At the HSE06 level, the (101) surface of iron indium selenide (FeIn$_2$Se$_4$) (I$\bar{4}$2m) (film 15.4 angstroms in thickness) shows a net magnetic moment μ of 0.57 Bohr magnetons per atom. According to PBEsol, Ge3Si2C (Cm) has a heat of formation of 0.26 eV atom⁻¹.